Computed values

Substitutional Cu on the Ge site in argutite (GeO2) (charge +1, S = 2, approximately C2v symmetry) was studied in DD-PBE0 on HSE06 geometries, where its net spin magnetization summed over all Cu sites equals 1.12 electrons, its net spin magnetization summed over all Ge sites equals -0.04 electrons and its net spin magnetization summed over all O sites equals 2.92 electrons.
Cu on Zn's site next to S on O's site in wurtzite ZnO (space group P63mc) (charge +2, spin 1/2, about C1 symmetry) was studied in HSE, where its net spin magnetization summed over all Cu sites equals 0.56 electrons, its net spin magnetization summed over all O sites equals 0.22 electrons, its net spin magnetization summed over all S sites equals 0.18 electrons and its net spin magnetization summed over all Zn sites equals 0.03 electrons.